monoclinic Pd5 Pt2 [C2/m], (001) slab, t_film = 6.1 Å by DFT-HSE06 => theoretical electronic band gap 0.0 eV